Simulation summary

Task: estimate the PBEsol result for the band of the Si-O stretch of OH bonded to Si (mixed with the bend of OH bonded to Si; motion of the slab's own bonds; the lower in wavenumber of 2 such; 2 modes per cell) at the reacting site after the step O-Ru(C5H5)* + H2O + H2O → O-Ru(OH)* + CpH + H2O (earlier: RuCp2 binds at O-H and loses Cp as CpH) on Q³ α-cristobalite SiO$_{2}$(101) surface (4.9 SiOH nm⁻²) (1.6 nm² supercell) (remark: the product may have lower forms).
Answer: mean length of the stretching bonds 1.645 Å